First-principles data

With r2SCAN, we obtain for InAlF4 [#26] a volume per atom of 14.1 Å^3/atom.
Calculations on Bi3SiS6 [Cmc21] with r²SCAN+rVV10 yield an intermediate principal plasma energy normalized to the largest of 0.97, a solar absorptivity of a planar surface of 68 %, a light transmittance τ_v of a layer of thickness 10 nm under daylight illumination of 58 %, a plasmonic FOM (−Re ε/Im ε) at 633 nm of 0.00, a power reflection coefficient at 633 nm of 27 % and a polarised reflectance contrast ΔR at 633 nm of 3 points.